Computed values

r2SCAN, for the best-conducting or the mean polarisation predicts that HgInMg (I4mm) (wavelength: 260, thickness: 10) has a lowest plasmon energy for the electric field along the most conductive direction or averaged over directions of 10.26 eV.
r2SCAN, for the best-conducting or the mean polarisation gives BaCd2Pt2 (I4/mmm) a lowest plasmon energy for the electric field along the most conductive direction or averaged over directions of 5.91 eV.